a-HfO2 with a surface OH coverage of 6.7 per nm², reaction O-H* + Hf(NMe2)4 → O-Hf(NMe2)3* + HNMe2 (Hf(NMe2)4 = tetrakis(dimethylamido)hafnium) at a full inhibitor layer of pyrrole (bound by pyrrole + OH* → C4H4N* + H2O; 3.3 per nm²), 1.19 nm² cell by ωB97M-V//r²SCAN+rVV10 (remark: not checked against measurements; one patch of a glass that a learned potential made) => energy of the adsorbed products relative to the separated reactants -0.82 eV, ΔE_rxn (separated reactants → separated products) -1.28 eV
clean (110) surface of tungsten, reaction [C4H10O3Si]H* + MoCl5 → [C4H10O3Si]MoCl4* + HCl at a full inhibitor layer of butyltrihydroxysilane (bound by Si(nBu)(OH)3 → SiC4H11O3* + ½ H2; 5.4 per nm²), less one molecule per cell,, 1.48 nm² cell by rev-vdW-DF2//r²SCAN+rVV10 (remark: not checked against measurements; an unconfirmed saddle; the reference layer relaxed to a lower form) => apparent activation energy relative to the separated reactants -0.79 eV
SiH3(NiPr2) adsorbed on bare cubic TaN(100), distorted, coverage 0.65 per nm², reacted: split into SiC6H16N (on N and Ta) and H (on Ta), 1 Si-H bond opened by r²SCAN+rVV10 (remark: this method missed its lab check; the thin slab distorts; the surface is metastable, as it has a lower form; other products may be lower) => adsorption energy with surface reaction, referenced to the gas-phase molecule (exothermic negative) -2.49 eV
substitutional N impurity at a lattice site 1.2 Å beneath the (110) surface of Cu, N relaxes off the site by RPBE on rescaled rev-vdW-DF2 geometries (remark: the same calculation in rev-vdW-DF2 missed its lab check on pure metals; metastable, as a structure with a displaced host atom lies lower) => formation energy of substitutional N at the Cu site relative to NH3(g) − 3/2 H2(g) and Cu(s) 2.66 eV, E_segr from a like site at 3.7 Å depth to this site (negative if exothermic) -1.15 eV
amorphous phase of In2O3, reaction In-O + HF → In-F + H-O of one molecule with one In-O bond, at one 2.08 Å bond picked for a low transition state, with the attacked In bonded to 5 O, and the leaving O to 3 In at angles of 118° and 119° to the bond, in the product by r²SCAN+rVV10 (remark: a learned potential made the glass; other bonds change too; the molecule falls apart with no barrier; the attacked bond doesn't fully break) => d(In–O) between the attacked and leaving atoms 2.18 Å, internuclear distance r between the attacked indium and the fluorine of the attacking molecule 2.28 Å, F(molecule)–H(transferred) distance 2.66 Å, distance between the leaving O and the transferred H 1.01 Å
amorphous In-Ga-Zn oxide (In:Ga:Zn = 10:1:1), O atom (bonded to 4 In at 2.14 to 2.34 Å), defect-free, quenched sample 1 by r2SCAN (remark: such values missed their lab check; a learned potential made the glass) => NQCC C_Q for ¹⁷O 1.05 MHz, electric field gradient asymmetry parameter 0.85
surface reaction SiH4* + I* → SiH3* + HI* on the Si-terminated (112) surface of tetragonal MoSi2 by harmonic transition-state theory on rev-vdW-DF2 (remark: this method missed its lab check on barriers) => log10 of the forward reaction rate per site in s⁻¹ at unit coverages and 200 °C 0.6, log10 of the forward reaction rate per site in s⁻¹ at unit coverages and 300 °C 2.5, log10 of the forward reaction rate per site in s⁻¹ at unit coverages and 400 °C 3.8, log10 of the backward rate constant in site⁻¹ s⁻¹ at 300 °C and unit coverages 8.9
methylated amorphous SiO2 (a model of SiOCH), with 2.8 Si-CH3 and 1.4 OH per nm², reaction O-H* + B2H6 → O-BH2* + BH3* + H2 (with further changes of bonds), 1.45 nm² cell by r²SCAN+rVV10 (remark: one patch of a glass that a learned potential made; other bonds change too; the slab may have a lower form) => bond distance of the new B-O bond in the final state 1.36 Å
reaction 2 Ru(Me-amd)2(CO)2(g) + 3 SiH4(g) → Ru2Si3(s) + 6 C2H4(g) + 4 HCN(g) + 4 CO(g) + 4 H2(g) + 4 NH3(g), Me-amd: N,N'-dimethylacetamidinate by RPBE//rev-vdW-DF2 (remark: this method missed its lab check, putting depositions too far uphill) => reaction energy (electronic) 4.75 eV, ΔG_rxn (200 °C, each gas at 1 bar) -7.76 eV, ΔG_rxn (300 °C, each gas at 1 bar) -10.16 eV, ΔG_rxn (400 °C, each gas at 1 bar) -12.55 eV
bare Ru(0001) versus amorphous SiO2 with 4.1 OH per nm², initial uptake of (ethylcyclopentadienyl)(pyrrolyl)ruthenium after the inhibitor aniline (100 Pa; a full layer wherever it stays), precursor at 10 Pa by transition-state theory on rev-vdW-DF2//r²SCAN+rVV10 (no better than guessing on published processes) (remark: this method missed its lab check on sticking probabilities; first steps on ideal surfaces, not a film's selectivity; one patch of a glass that a learned potential made; the limits are for a further step that takes 1 s or no time; the slab has a lower form; this approach missed its lab check on selectivity; uptake on Ru(0001) may be too high; uptake on SiO2 is rough) => log10 uptake-rate ratio, Ru(0001) over SiO2, at 150 °C (lower bound) 0.0, upper bound on log10 of the uptake-rate ratio, Ru(0001) to SiO2, at 150 °C 6.9
zinc-blende SiGe, nickel-on-silicon substitution, an ordered alloy, net spin 1 μB at charge +1 and 2 μB at charge 0 by HSE06 (remark: the same atoms are lower as another defect; the spin is unsure; from an extrapolated curve; such values missed their lab check) => Franck–Condon relaxation energy in charge state +1 after a vertical transition from charge state 0 0.05 eV, HR factor, q = +1, starting at the q = 0 geometry 3.6
rutile SnO2 [P42/mnm], Zn on Sn's site, charge -2, no free-carrier scattering, 1e20 defects/cm³ by PBEsol (partly with r²SCAN force constants) + T-matrix and Boltzmann transport (remark: the same calculation in r2SCAN missed its lab check on dopants that give free carriers; the defect's scattering is probably a little low; the change in the bonds probably reaches beyond the atoms calculated) => in-plane (⊥ c) lattice thermal conductivity at 300 K 28.2 W/m·K, lattice thermal conductivity along the c axis at 300 K 40.4 W/m·K
InGaZnO4 (amorphous, low density, 5.24 g/cm³), O atom (bonded to 1 In, 1 Ga and 1 Zn at 1.80 to 2.09 Å), defect-free, quenched sample 5 by r2SCAN (remark: such values missed their lab check; a learned potential made the glass) => NQCC C_Q for ¹⁷O 5.74 MHz, electric field gradient asymmetry parameter 0.40
gaseous GaBr2I, name: dibromoiodogallium by PBE0-D3(BJ)//ωB97X-D3(BJ) => vertical ionization energy 9.86 eV
periclase (magnesium oxide), bromine-on-oxygen substitution by DD-RSH-CAM + a hydrogenic model with r²SCAN's band mass (remark: the host's gap may be too wide; this method missed its lab check) => (+/0) thermodynamic transition level above the valence band edge 8.47 eV, donor ionization energy (+/0) 0.05 eV
wz-AlN with a cation-site La concentration of 33.3%, stress-free, one quasi-random Al32La16N48 cell, single domain by r²SCAN+rVV10 => piezoelectric tensor component e33 at fixed internal coordinates -0.74 C/m², relaxed-ion minus clamped-ion piezoelectric constant e33 1.89 C/m², elastic stiffness coefficient C33, clamped-ion contribution 337 GPa
SiHN(C(CH3)(NCH3))(CH3)* → SiN(C(CH3)(NCH3))(CH3)* + H* on the Ru(10-15) surface by harmonic transition-state theory on r²SCAN+rVV10//rev-vdW-DF2 (remark: the same calculation in rev-vdW-DF2 missed its lab check on barriers) => log10 k_f(200 °C) in s⁻¹ 12.9, log10 k_f(300 °C) in s⁻¹ 13.0, log10 k_f(400 °C) in s⁻¹ 13.0, log10 of the backward rate constant in site⁻¹ s⁻¹ at 300 °C and unit coverages 6.3
P21/c Hf0.5Zr0.5O2 with 6.25% of the cations replaced by Al, charge-balanced by O vacancies at 1.56% site concentration, clamped to the polar phase's (001) plane at +3% biaxial strain, in its own lowest orientation, one quasi-random Hf15Zr15Al2O63 cell by r²SCAN+rVV10 => mean Bader net atomic charge on aluminum 2.59 e, mean Bader net atomic charge on hafnium 2.72 e, mean Bader net atomic charge on zirconium 2.68 e, mean Bader net atomic charge on oxygen -1.37 e
gaseous ZnEt2(AsH3), name: (arsine)diethylzinc by r²SCAN-D4//ωB97X-D3(BJ) (remark: not checked against measurements) => vertical ionization energy 7.91 eV, adiabatic ionisation energy 7.28 eV
β-ZrF4(100) with one added ZrF4 unit, reaction Zr* + 4 F* + HCl(g) → ZrF3Cl(g) + HF(g) at the added Zr atom (originally bonded to 6 F), 1.54 nm² cell by ωB97M-V//r²SCAN+rVV10 (remark: r2SCAN+rVV10 missed its lab check on which materials etch) => overall reaction energy, normalized per atom removed 2.26 eV
the gas-phase ligand exchange Ni(CH2CHCH2)2 + AlCl3 → Ni(CH2CHCH2)Cl + Al(CH2CHCH2)Cl2 by ωB97M-V//ωB97X-D3(BJ) (remark: not checked against measurements; a lower saddle may exist) => 298 K enthalpy of the transition structure for elementary step 1 of 2 on the singlet PES relative to infinitely separated reactants -45.7 kJ mol⁻¹
Co(acac)2 adsorbed on Al/Co-terminated CoAl(110), acac: acetylacetonate by r²SCAN+rVV10//rev-vdW-DF2 (remark: the same calculation in rev-vdW-DF2 missed its lab check; may be bound too weakly, as this method favours another spin; the slab's lower magnetic state isn't used) => surface binding energy of the adsorbate, E_b (negative if bound) -2.86 eV, E_f (vs. Co(s), CH4(g), H2O(g), H2(g)) 9.51 eV
polar o-Hf0.5Zr0.5O2 with 6.25% of the cations replaced by Ti, (001) film at +3% biaxial strain, one quasi-random Hf15Zr15Ti2O64 cell by LDA (remark: not checked against measurements) => unit-cell dimension a 5.341 Å, lattice parameter b 5.125 Å, lattice constant c 4.917 Å
CH3C(C)CH(a) → CH3CCH(a) + C(a), NiAl(110), Al/Ni termination by harmonic transition-state theory on r²SCAN+rVV10//rev-vdW-DF2 (remark: the same calculation in rev-vdW-DF2 missed its lab check on barriers) => log10 k_f(200 °C) in s⁻¹ 3.9, log10 k_f(300 °C) in s⁻¹ 5.5, log10 k_f(400 °C) in s⁻¹ 6.7, log10 of the backward rate constant in site⁻¹ s⁻¹ at 300 °C and unit coverages 3.9
interstitial O in the Al(111) subsurface, 2.0 O atoms/nm², most stable site 2.15 to 4.3 Å deep by rev-vdW-DF2 => maximum host-atom displacement 0.17 Å, energy penalty for host lattice deformation 0.25 eV
gaseous AlFI2, 10 Pa in 100 Pa of N2 by unimolecular rate theory on ωB97M(2)//PBE0-D3(BJ) (remark: the same calculation in ωB97M-V missed its lab check on main-group rates) => upper-limit log10 k_tot (k_tot in s⁻¹), single-step unimolecular dissociation, all channels, 100 °C -32.2, upper-limit log10 k_tot (k_tot in s⁻¹), single-step unimolecular dissociation, all channels, 200 °C -22.8, upper-limit log10 k_tot (k_tot in s⁻¹), single-step unimolecular dissociation, all channels, 300 °C -16.8, upper-limit log10 k_tot (k_tot in s⁻¹), single-step unimolecular dissociation, all channels, 400 °C -12.6
fluorinated beta-Ga2O3(010), 11.6 F/nm², top Ga atom (originally bonded to 3 F and 2 O) carrying 3 OiPr (the surface has 3 F fewer), 1.37 nm² cell by r²SCAN+rVV10 (remark: a state may be metastable; the surface is metastable, as it has a lower form) => Bader atomic charge of Ga 2.04 e, total Bader charge of the ligands -1.76 e, outward relaxation of the Ga atom 0.16 Å, smallest bond length linking the gallium atom to the surface 1.90 Å, number of bonds still linking the Ga atom to the surface 3
an extra K atom in hydrogenated amorphous silicon carbonitride (SiCN:H) with 39% H, charge +1, mean over cells' lowest sites by r2SCAN (remark: the glass is a bond-switching model) => electrons lost by K according to Bader charge analysis 0.87 e, total magnetic moment 0 Bohr magnetons
gas-phase dissociative electron attachment e⁻ + Cu(NMe2) → Cu⁻ + NMe2 by B2GP-PLYP-D3(BJ)//ωB97X-D3(BJ) (remark: not checked against measurements) => thermochemical reaction threshold ΔE(0 K) 0.86 eV
Ge(100)(2×1) with two H atoms per dimer (one on each Ge), etch step (*Ge)GeF3 + H2O(g) → *GeH + GeF3(OH)(g) (H2O breaking the last Ge-Ge back bond; once the site has reacted with 2 HF), 1.28 nm² cell by HSE06-D3(BJ)//r²SCAN+rVV10 with a ωB97M-V cluster correction (remark: r2SCAN+rVV10 missed its lab check on barriers; may include the relief of strain in an etched pit) => reverse activation barrier with respect to the adsorbed final state 2.06 eV
electron-induced loss of a singly charged bromine cation from gas-phase AsCl2Br leaving neutral AsCl2 and 2 free electrons by PBE0-D3(BJ)//ωB97X-D3(BJ) (remark: not checked against measurements) => thermochemical reaction threshold ΔE(0 K) 14.36 eV
gas-phase dissociation YH(vinyl)2 → Y(vinyl)2 + H by r²SCAN-D4//ωB97X-D3(BJ) (remark: not checked against measurements) => bond dissociation energy at 0 K 3.01 eV